1. bare CoSi2(111), ending in a Si-Co-Si trilayer, Cl atom (in Cl3Ta; bonded to Ta, and to Co and Si of the surface) of reacted TaCl5 (split into Cl3Ta (on Co and Si), Cl (on Si) and Cl (on Co and Si)), coverage 0.91 per nm²: r2SCAN on r2SCAN+rVV10 geometries (remark: other products may be lower) Bader atomic charge q(Cl) in the electronic ground state -0.63 e, final-state Bader charge of Cl, including the core-hole charge -0.11 e, core-hole-induced increase in the adsorbate's Bader electron count (overestimates CT) 0.65